Computed values

Compound, Space group, System, Method, Substitutional energy [eV]
tetragonal Ta5W3, No. 123, "Zr atom occupying a Ta lattice site (site 3 of 3), 1 in 20", r²SCAN+SOC, 0.8